PET-MAD-S 1.6 (machine-learned potential) gives B2 AlNi (remark: without LO-TO splitting) an ω_max(Γ) of 303 cm⁻¹.